DFT results

Within WC, cubic RhCuAl2 in Fm-3m, no. 225 is found to have a volume of 13.1 Å³ per atom.

Within PET-MAD-S 1.6 (machine-learned potential), CsRbBr2F2 in I4mm (at 2 GPa) is found to have a volume of 26.8 Å³ per atom.

monoclinic MgZnSe2 in Cm, no. 8 was studied in r²SCAN, where its density equals 4.199 g/cm³, its mean distance to the nearest neighbour equals 2.485 Å, its lattice constant a equals 13.61 Å, its lattice constant b equals 4.096 Å, its lattice constant c equals 7.130 Å and its β of the conventional cell equals 99.86 °.

hexagonal Ni2Co3Pd in P-6m2, no. 187 (under biaxial strain of -1.5% in the (11-20) plane, other dimensions fixed) was studied in GGA-PBEsol (remark: without LO-TO splitting), where its highest zone-center phonon equals 328 cm⁻¹.